Calculations on a Cl atom (in Cl3Hf; bonded to Hf, and to La of the surface) of the adsorbed product of the step HfCl4 → HfCl3* + Cl* on clean (0001) surface of hexagonal La2O3 (coverage 0.83 × 10¹⁴ cm⁻²) with HSE06 ΔSCF on r²SCAN+rVV10 geometries (remark: its lab check passed, but had no case like this; the product may have lower forms; a little less sure, as it converged slowly) yield a Cl 2p3/2 core-level binding energy (CLBE, from the surface's pre-adsorption vacuum level, aligned to one measured peak) of 203.45 eV. Calculations on a Cl atom (bonded to Ta; Cl-Ta 2.25 Å) of intact adsorbed TaCl5 on (101)-oriented α-cristobalite SiO2 with a single-silanol surface concentration of 4.9 × 10¹⁴ cm⁻² (coverage 0.61 × 10¹⁴ cm⁻²) with r²SCAN ΔSCF on r²SCAN+rVV10 geometries (remark: its lab check passed, but had no case like this) yield a Cl 2p3/2 core-level binding energy (CLBE, from the surface's pre-adsorption vacuum level, aligned to one measured peak) of 205.32 eV. Calculations on a Cl atom (bonded to Al, and to Zn of the surface; accepting an H bond from O) of intact adsorbed AlMe2Cl on amorphous InGaZnO4 with 6.9 OH groups/nm² (coverage 0.86 × 10¹⁴ cm⁻²) with HSE06 ΔSCF on r²SCAN+rVV10 geometries (remark: its lab check passed, but had no case like this; one small patch, and a learned potential made the glass; the surface is metastable, as it has a lower form; a bond of the surface opens) yield a Cl 2p3/2 core-level binding energy (CLBE, from the surface's pre-adsorption vacuum level, aligned to one measured peak) of 204.12 eV. Calculations on a Cl atom (bonded to Mo, and to 2 Mo of the surface; one of 2 alike) of intact adsorbed MoCl5 on Mo(110), with half a layer of O in threefold hollows (2×1) (coverage 0.89 per nm²) with r²SCAN ΔSCF on r²SCAN+rVV10 geometries (remark: its lab check passed, but had no case like this; partly dissociated, with a bond stretched by over 18%; at best metastable, as a reacted form is lower) yield a Cl 2p3/2 core-level binding energy (CLBE, Fermi-level reference, aligned to one measured peak) of 199.01 eV. With RPBE ΔSCF on r²SCAN+rVV10 geometries, we obtain for a Cl atom (bonded to Al, and to Ru of the surface; one of 2 alike) of intact adsorbed AlMeCl2 on bare (110) face of RuAl (coverage 1.00 × 10¹⁴ cm⁻²) (remark: its lab check passed, but had no case like this; at best metastable, as a reacted form is lower) a Cl 2p3/2 core-level binding energy (CLBE, Fermi-level reference, aligned to one measured peak) of 198.79 eV. Calculations on a Cl atom (bonded to Hf, and to Ru of the surface; one of 2 alike) of intact adsorbed HfCp2Cl2 on Ru(0001) with one hcp-bound O atom per four top-layer Ru atoms (2×2 periodicity) (coverage 0.99 × 10¹⁴ cm⁻²) with r²SCAN ΔSCF on r²SCAN+rVV10 geometries (remark: its lab check passed, but had no case like this) yield a Cl 2p3/2 core-level binding energy (CLBE, Fermi-level reference, aligned to one measured peak) of 198.37 eV. Calculations on a surface Cl atom (bonded to Al of the adsorbate; 2.5 Å above the adsorbate-free surface's top heavy atom) beside reacted AlMe2(OiPr) (split into C4H10AlClO (with Cl from the slab, with no bond to the surface) and CH3 (on Si)) on Si(100)-(2×1), with one Cl on each dimer atom (coverage 0.85 per nm²) with r²SCAN ΔSCF on r²SCAN+rVV10 geometries (remark: its lab check passed, but had no case like this; other products may be lower) yield a Cl 2p3/2 core-level binding energy (CLBE, from the surface's pre-adsorption vacuum level, aligned to one measured peak) of 204.35 eV. Calculations on a Cl atom (bonded to Hf of the surface) of the adsorbed product of the step HfCl4 → HfCl3* + Cl* on pristine monoclinic HfO2(-111) (coverage 0.76 × 10¹⁴ cm⁻²) with PBEsol ΔSCF on r²SCAN+rVV10 geometries (remark: its lab check passed, but had no case like this; the product may have lower forms) yield a Cl 2p3/2 core-level binding energy (CLBE, from the surface's pre-adsorption vacuum level, aligned to one measured peak) of 202.68 eV. Calculations on a Cl atom (in Cl3Zr; bonded to Zr; accepting an H bond from O; Cl-Zr 2.46 Å) of the adsorbed product of the step O-H* + ZrCl4 → O-ZrCl3* + HCl on hydroxylated α-Al2O3(0001), with 15.3 bridging OH per nm² (coverage 0.73 per nm²) with PBEsol ΔSCF on r²SCAN+rVV10 geometries (remark: its lab check passed, but had no case like this; the product may have lower forms) yield a Cl 2p3/2 core-level binding energy (CLBE, from the surface's pre-adsorption vacuum level, aligned to one measured peak) of 202.43 eV. With RPBE ΔSCF on r²SCAN+rVV10 geometries, we obtain for a Cl atom (bonded to Zr; one of 2 alike) of intact adsorbed ZrCl4 on clean CoSi2(111) with the surface stacking sequence Si/Co/Si (coverage 0.91 × 10¹⁴ cm⁻²) (remark: its lab check passed, but had no case like this; at best metastable, as a reacted form is lower) a Cl 2p3/2 core-level binding energy (CLBE, Fermi-level reference, aligned to one measured peak) of 198.13 eV. With PBEsol ΔSCF on r²SCAN+rVV10 geometries, we obtain for a Cl atom (bonded to Ga; accepting an H bond from N; one of 3 alike) of intact adsorbed GaCl3 on (0001)-oriented β-Si3N4 with surface concentrations of 6.0 × 10¹⁴ NH2/cm² and 6.0 × 10¹⁴ NH/cm² (coverage 0.67 × 10¹⁴ cm⁻²) (remark: its lab check passed, but had no case like this) a Cl 2p3/2 core-level binding energy (CLBE, from the surface's pre-adsorption vacuum level, aligned to one measured peak) of 203.07 eV. Calculations on a Cl atom (bonded to Si of the surface; one of 2 alike) of reacted TaCl5 (split into Cl3Ta (on Ni and Si) and 2 × Cl (on Si)) on clean (010) face of orthorhombic NiSi (Pnma, shortest axis b) (coverage 0.89 × 10¹⁴ cm⁻²) with PBEsol ΔSCF on r²SCAN+rVV10 geometries (remark: its lab check passed, but had no case like this; the thin slab distorts; the surface is metastable, as it has a lower form; other products may be lower) yield a Cl 2p3/2 core-level binding energy (CLBE, Fermi-level reference, aligned to one measured peak) of 198.63 eV. Calculations on a Cl atom (bonded to Ti of the surface) of reacted TiCl4 (split into Cl3Ti (on Si and Ti) and Cl (on Ti)) on clean C54-TiSi2(001) (coverage 0.64 × 10¹⁴ cm⁻²) with r²SCAN ΔSCF on r²SCAN+rVV10 geometries (remark: its lab check passed, but had no case like this; the thin slab distorts; the surface is metastable, as it has a lower form; other products may be lower) yield a Cl 2p3/2 core-level binding energy (CLBE, Fermi-level reference, aligned to one measured peak) of 198.07 eV. Calculations on a Cl atom (bonded to 3 W of the surface) of reacted ClF3 (split into Cl (on W) and 3 × F (on W)) on clean W(110) (coverage 0.88 × 10¹⁴ cm⁻²) with r²SCAN ΔSCF on r²SCAN+rVV10 geometries (remark: its lab check passed, but had no case like this; other products may be lower) yield a Cl 2p3/2 core-level binding energy (CLBE, Fermi-level reference, aligned to one measured peak) of 199.64 eV. Calculations on a Cl atom (in Cl2HHfO; bonded to Hf; accepting an H bond from O; one of 2 alike) of the adsorbed product of the step O-HfCl3* + H2O → O-HfCl2(OH)* + HCl (earlier: HfCl4 binds at O-H and loses Cl as HCl) on amorphous Ta2O5 with 4.7 OH groups/nm² (coverage 0.79 × 10¹⁴ cm⁻²) with PBEsol ΔSCF on r²SCAN+rVV10 geometries (remark: its lab check passed, but had no case like this; one small patch, and a learned potential made the glass; the surface is metastable, as it has a lower form; the product may have lower forms) yield a Cl 2p3/2 core-level binding energy (CLBE, from the surface's pre-adsorption vacuum level, aligned to one measured peak) of 203.10 eV. Calculations on an added Cl atom (bonded to 2 W at 2.57 to 2.58 Å and 2 Hf at 2.74 to 2.96 Å; 2.1 Å into the monoclinic HfO2(010) from the electrode's outer plane) at Cl on O's site (2.1 Å into the monoclinic HfO2(010) from the electrode's outer plane) in a stack of m-HfO2(010) between two W(110) contacts (5.6 extra O/nm²) with r²SCAN ΔSCF (remark: atoms' shifts narrowly missed their lab check; one small model of the interface; includes a wider rearrangement of the stack; atoms move off their sites; the oxide's binding energies are probably too high) yield a Cl 2p3/2 core-electron binding energy (CEBE) from the Fermi level, with one-line calibration to experiment of 199.92 eV. Calculations on a Cl atom (bonded to Mo) of intact adsorbed MoCl5 on bare TiN(100) (coverage 0.86 per nm²) with RPBE ΔSCF on r²SCAN+rVV10 geometries (remark: its lab check passed, but had no case like this; may be in another magnetic state; a charge-transfer final state, so the main line may lie higher) yield a Cl 2p3/2 core-level binding energy (CLBE, Fermi-level reference, aligned to one measured peak) of 197.28 eV. Calculations on a Cl atom (no bond to the surface; accepting 5 H bonds from N) of reacted HCl (split into Cl (with no bond to the surface) and H (on N)) on AlN(10-10), with one NH2 on each top Al and one H on each top N (coverage 1.08 per nm²) with HSE06 ΔSCF on r²SCAN+rVV10 geometries (remark: its lab check passed, but had no case like this; other products may be lower) yield a Cl 2p3/2 core-level binding energy (CLBE, from the surface's pre-adsorption vacuum level, aligned to one measured peak) of 201.24 eV. With RPBE ΔSCF on r²SCAN+rVV10 geometries, we obtain for a Cl atom (bonded to Si, and to Rh of the surface; one of 4 alike) of intact adsorbed Si2Cl6 on clean Rh(111) (coverage 1.01 × 10¹⁴ cm⁻²) (remark: its lab check passed, but had no case like this; at best metastable, as a reacted form is lower) a Cl 2p3/2 core-level binding energy (CLBE, Fermi-level reference, aligned to one measured peak) of 200.06 eV. Calculations on a Cl atom (no bond to the surface; accepting 3 H bonds from O) of reacted HCl (split into Cl (with no bond to the surface) and H (on O)) on OH-terminated MgO(111) with a bridging OH density of 13.1 nm⁻² (coverage 1.09 × 10¹⁴ cm⁻²) with r²SCAN ΔSCF on r²SCAN+rVV10 geometries (remark: its lab check passed, but had no case like this; other products may be lower) yield a Cl 2p3/2 core-level binding energy (CLBE, from the surface's pre-adsorption vacuum level, aligned to one measured peak) of 200.45 eV. Calculations on a Cl atom (bonded to 3 Cu of the surface; one of 2 alike) of reacted SO2Cl2 (split into O2S (on Cu) and 2 × Cl (on Cu)) on clean Cu(111) (coverage 1.14 × 10¹⁴ cm⁻²) with RPBE ΔSCF on r²SCAN+rVV10 geometries (remark: its lab check passed, but had no case like this; other products may be lower) yield a Cl 2p3/2 core-level binding energy (CLBE, Fermi-level reference, aligned to one measured peak) of 198.39 eV. Calculations on a Cl atom (bonded to W) of intact adsorbed WCl5 on bare (110) face of NiAl (coverage 1.08 × 10¹⁴ cm⁻²) with PBEsol ΔSCF on r²SCAN+rVV10 geometries (remark: its lab check passed, but had no case like this; a charge-transfer final state, so the main line may lie higher) yield a Cl 2p3/2 core-level binding energy (CLBE, Fermi-level reference, aligned to one measured peak) of 197.35 eV. With RPBE ΔSCF on r²SCAN+rVV10 geometries, we obtain for a Cl atom (in Cl3MoO; bonded to Mo) of reacted MoOCl4 (split into Cl3MoO (on Ir) and Cl (on Ir)) on clean Ir(111) (coverage 0.98 × 10¹⁴ cm⁻²) (remark: its lab check passed, but had no case like this; other products may be lower; a charge-transfer final state, so the main line may lie higher) a Cl 2p3/2 core-level binding energy (CLBE, Fermi-level reference, aligned to one measured peak) of 198.05 eV.